Simulation summary

Formula  System  Functional  Remark  Solute segregation energy, referenced to a substitutional site in bulk RuAl (negative values favour segregation) [eV]
Σ5 (310)[001] symmetric tilt coincidence-site-lattice boundary in CsCl-type RuAl with Cl occupying the Al site  Al-site substitution at the loosest site, GB area per solute 0.84 nm²  r2SCAN meta-GGA  not checked against measurements  -1.83